Calculated properties

elemental ruthenium [P6<sub>3</sub>/mmc, No. 194], freestanding 1.07 nm thick membrane with (0001) surface orientation, made, thickness: 5 atomic layers, top-side adsorbate: ordered H at 7.9 atoms/nm², temperature: 300 K, transport direction: [11-20]; DFT (r2SCAN) (remark: not checked against measurements); ballistic electrical conductance per unit transverse length 21.6 G₀/nm; Sharvin conductance per unit area 1.57 ×10¹⁵ S/m²; ballistic conductance per unit area relative to bulk 1.07; σ/σ<sub>bulk</sub> (same constant τ) 0.784; G<sub>bal</sub>/G<sub>bal</sub>,clean along the same crystal direction 0.887
tantalum(III) nitride [P-6m2, No. 187], freestanding 2.16 nm thick membrane with (0001) surface orientation, made, 15 atomic layers thick, Ta-terminated top and bottom, current in the [1-100] direction at 300 K; DFT (r2SCAN) (remark: not checked against measurements; magnetic here, unlike the bulk, perhaps spuriously; functionals differ widely on its moments; another spin state competes); ballistic-limit G/W (chemical potential shift Δμ = -0.2 eV) 10.4 G₀/nm; ballistic-limit G/W (chemical potential shift Δμ = -0.1 eV) 8.49 G₀/nm; ballistic-limit G/W (chemical potential shift Δμ = +0.1 eV) 5.89 G₀/nm; ballistic-limit G/W (chemical potential shift Δμ = +0.2 eV) 5.32 G₀/nm
molybdenum [Im-3m, No. 229], freestanding 0.73 nm thick membrane with (111) surface orientation, made, thickness: 8 atomic layers, top-side adsorbate: ordered Cl at 5.8 atoms/nm², temperature: 300 K, transport direction: [1-21]; PBEsol on rescaled r2SCAN geometries (remark: not checked against measurements); ballistic electrical conductance per unit transverse length 5.63 G₀/nm; Sharvin conductance per unit area 0.603 ×10¹⁵ S/m²; ballistic conductance per unit area relative to bulk 0.472; σ/σ<sub>bulk</sub> (same constant τ) 0.147; G<sub>bal</sub>/G<sub>bal</sub>,clean along the same crystal direction 0.789
Ta [Im-3m], free-standing 0.7 nm thick (110) film, 3 atomic layers, with 6.5 N atoms/nm² adsorbed in an ordered layer on the top face, 300 K, current along [001]; PBEsol + non-self-consistent spin-orbit coupling on rescaled r2SCAN geometries (remark: not checked against measurements); ballistic electrical conductance per unit transverse length 9.49 G₀/nm; Sharvin conductance per unit area 1.06 ×10¹⁵ S/m²; ballistic conductance per unit area relative to bulk 0.567; σ/σ<sub>bulk</sub> (same constant τ) 0.426; G<sub>bal</sub>/G<sub>bal</sub>,clean along the same crystal direction 0.582
wolfram [Im-3m, No. 229], freestanding 0.67 nm thick membrane with (110) surface orientation, made, thickness: 3 atomic layers, top-side adsorbate: ordered O at 7 atoms/nm², temperature: 300 K, transport direction: [001]; RPBE on rescaled r2SCAN geometries (remark: not checked against measurements); ballistic-limit G/W (chemical potential shift Δμ = -0.2 eV) 8.19 G₀/nm; ballistic-limit G/W (chemical potential shift Δμ = -0.1 eV) 7.66 G₀/nm; ballistic-limit G/W (chemical potential shift Δμ = +0.1 eV) 7.87 G₀/nm; ballistic-limit G/W (chemical potential shift Δμ = +0.2 eV) 7.91 G₀/nm
Ir [Fm-3m], free-standing 2.22 nm thick (111) film, 10 atomic layers, 300 K, current along [1-21]; PBEsol on rescaled r2SCAN geometries (remark: not checked against measurements); ballistic electrical conductance per unit transverse length 50.1 G₀/nm; Sharvin conductance per unit area 1.75 ×10¹⁵ S/m²; ballistic conductance per unit area relative to bulk 0.866; σ/σ<sub>bulk</sub> (same constant τ) 0.728
ruthenium monoaluminide [Pm-3m, No. 221], freestanding 0.75 nm thick membrane with (100) surface orientation, made, 5 atomic planes, Al termination on each side, ordered F adsorption on the top surface at 5.6 atoms nm⁻², [011] transport at 300 K; PBEsol on rescaled r2SCAN geometries (remark: not checked against measurements); ballistic-limit G/W (chemical potential shift Δμ = -0.2 eV) 8.22 G₀/nm; ballistic-limit G/W (chemical potential shift Δμ = -0.1 eV) 7.39 G₀/nm; ballistic-limit G/W (chemical potential shift Δμ = +0.1 eV) 5.42 G₀/nm; ballistic-limit G/W (chemical potential shift Δμ = +0.2 eV) 5.33 G₀/nm
cobalt disilicide [Fm-3m, No. 225], freestanding 1.23 nm thick membrane with (111) surface orientation, made, 12 atomic layers, Si termination top and bottom, bulk-truncated d<sub>12</sub>(Si–Co) = 0.77 Å, ordered Cl adatoms (8.2 nm⁻²) on the top face only, 300 K, I ∥ [10-1]; PBEsol on rescaled r2SCAN geometries (remark: not checked against measurements); ballistic-limit G/W (chemical potential shift Δμ = -0.2 eV) 12.5 G₀/nm; ballistic-limit G/W (chemical potential shift Δμ = -0.1 eV) 12.1 G₀/nm; ballistic-limit G/W (chemical potential shift Δμ = +0.1 eV) 9.91 G₀/nm; ballistic-limit G/W (chemical potential shift Δμ = +0.2 eV) 8.51 G₀/nm
Cu [Fm-3m], free-standing 0.76 nm thick (110) film, 6 atomic layers, with 5.5 N atoms/nm² adsorbed in an ordered layer on the top face, 300 K, current along [1-10]; PBEsol on rescaled r2SCAN geometries (remark: not checked against measurements); ballistic electrical conductance per unit transverse length 4.10 G₀/nm; Sharvin conductance per unit area 0.420 ×10¹⁵ S/m²; ballistic conductance per unit area relative to bulk 0.355; σ/σ<sub>bulk</sub> (same constant τ) 0.194; G<sub>bal</sub>/G<sub>bal</sub>,clean along the same crystal direction 0.312
copper dialuminide [I4/mcm, No. 140], freestanding 1.41 nm thick membrane with (110) surface orientation, made, 13 atomic layers, symmetric Al termination, as-cut d<sub>12</sub> = 1.35 Å to the subsurface Al layer, T = 300 K, I ∥ [1-1-1]; PBEsol on rescaled r2SCAN geometries (remark: not checked against measurements); ballistic electrical conductance per unit transverse length 14.6 G₀/nm; Sharvin conductance per unit area 0.801 ×10¹⁵ S/m²; ballistic conductance per unit area relative to bulk 0.814; σ/σ<sub>bulk</sub> (same constant τ) 0.651
platinum [Fm-3m, No. 225], freestanding 1.8 nm thick membrane with (110) surface orientation, made, 13-monolayer film, J ∥ [1-10], 300 K; PBEsol + non-self-consistent spin-orbit coupling (remark: not checked against measurements); ballistic-limit G/W (chemical potential shift Δμ = -0.2 eV) 32.4 G₀/nm; ballistic-limit G/W (chemical potential shift Δμ = -0.1 eV) 32.5 G₀/nm; ballistic-limit G/W (chemical potential shift Δμ = +0.1 eV) 29.2 G₀/nm; ballistic-limit G/W (chemical potential shift Δμ = +0.2 eV) 27.8 G₀/nm
nickel monosilicide [Pnma, No. 62], freestanding 3.07 nm thick membrane with (100) surface orientation, made, [001] transport at 300 K, 48 atomic layers, two Si-terminated surfaces with an as-cut outer Si–Ni interlayer distance of 0.87 Å; PBEsol on rescaled r2SCAN geometries (remark: not checked against measurements); ballistic-limit G/W (chemical potential shift Δμ = -0.2 eV) 14.5 G₀/nm; ballistic-limit G/W (chemical potential shift Δμ = -0.1 eV) 15.7 G₀/nm; ballistic-limit G/W (chemical potential shift Δμ = +0.1 eV) 16.2 G₀/nm; ballistic-limit G/W (chemical potential shift Δμ = +0.2 eV) 16.9 G₀/nm
nickel disilicide [Fm-3m, No. 225], freestanding 1.24 nm thick membrane with (111) surface orientation, made, 12 atomic layers, Si termination top and bottom, bulk-truncated d<sub>12</sub>(Si–Ni) = 0.78 Å, ordered O adatoms (8 nm⁻²) on the top face only, 300 K, I ∥ [1-21]; DFT (r2SCAN) (remark: not checked against measurements); ballistic electrical conductance per unit transverse length 7.11 G₀/nm; Sharvin conductance per unit area 0.443 ×10¹⁵ S/m²; ballistic conductance per unit area relative to bulk 0.775; σ/σ<sub>bulk</sub> (same constant τ) 0.614; G<sub>bal</sub>/G<sub>bal</sub>,clean along the same crystal direction 0.904
aluminium [Fm-3m, No. 225], freestanding 1.15 nm thick membrane with (111) surface orientation, made, thickness: 5 atomic layers, top-side adsorbate: ordered Cl at 7.3 atoms/nm², temperature: 300 K, transport direction: [1-21]; DFT (r2SCAN) (remark: not checked against measurements; the adsorbed atoms are so close that they probably repel and overlap); ballistic electrical conductance per unit transverse length 13.5 G₀/nm; Sharvin conductance per unit area 0.909 ×10¹⁵ S/m²; ballistic conductance per unit area relative to bulk 0.638; σ/σ<sub>bulk</sub> (same constant τ) 0.393; G<sub>bal</sub>/G<sub>bal</sub>,clean along the same crystal direction 0.635
moly disilicide [I4/mmm, No. 139], freestanding 1.81 nm thick membrane with (110) surface orientation, made, 8-monolayer film, J ∥ [1-10], 300 K; RPBE on rescaled r2SCAN geometries (remark: not checked against measurements); ballistic-limit G/W (chemical potential shift Δμ = -0.2 eV) 4.98 G₀/nm; ballistic-limit G/W (chemical potential shift Δμ = -0.1 eV) 3.98 G₀/nm; ballistic-limit G/W (chemical potential shift Δμ = +0.1 eV) 8.94 G₀/nm; ballistic-limit G/W (chemical potential shift Δμ = +0.2 eV) 9.39 G₀/nm
scandium trialuminide [Pm-3m, No. 221], freestanding 1.89 nm thick membrane with (111) surface orientation, made, 8-monolayer film, J ∥ [10-1], 300 K; RPBE on rescaled r2SCAN geometries (remark: not checked against measurements); ballistic electrical conductance per unit transverse length 9.34 G₀/nm; Sharvin conductance per unit area 0.379 ×10¹⁵ S/m²; ballistic conductance per unit area relative to bulk 0.675; σ/σ<sub>bulk</sub> (same constant τ) 0.385